First-principles data

Within optB88-vdW on rev-vdW-DF2 geometries, an ordered monolayer of the sulfonic acid C8H18O3S (R-SO3H → RSO3* + ½ H2, R = octyl) on bare Ta(110) (5.21 molecules per nm², 2 per cell) (remark: not checked against measurements) is found to have an average reaction energy per adsorbate (uncoated surface and gas as reference, negative = favourable) of -3.41 eV.

Within r2SCAN+rVV10 on rev-vdW-DF2 geometries, an ordered monolayer of the amine C18H39N (R-NH2 → RNH2*, R = octadecyl) on bare rutile SnO2(110) (4.66 molecules per nm², 2 per cell) (remark: not checked against measurements; sensitive to the slab's thickness; not every molecule is bonded to the surface) is found to have an average reaction energy per adsorbate (uncoated surface and gas as reference, negative = favourable) of -2.85 eV.

An ordered monolayer of the carboxylic acid C11H5F17O2 (R-COOH → RCOO* + ½ H2, R = 1H,1H,2H,2H-perfluorodecyl) on Ir(111) (clean surface) (areal density 2.62 nm⁻², 1-molecule supercell) was studied in BEEF-vdW on rev-vdW-DF2 geometries (remark: not checked against measurements; a thicker slab probably binds a little more strongly), where its average reaction energy per adsorbate (uncoated surface and gas as reference, negative = favourable) equals -1.29 eV.

Within BEEF-vdW on rev-vdW-DF2 geometries, an ordered monolayer of the thiol C6H5F9S (R-SH → RS* + ½ H2, R = 1H,1H,2H,2H-perfluorohexyl) on bare Rh(111) (2.68 molecules per nm², 1 per cell) (remark: not checked against measurements) is found to have an average reaction energy per adsorbate (uncoated surface and gas as reference, negative = favourable) of -2.02 eV and a work function of the surface without the monolayer of 5.36 eV.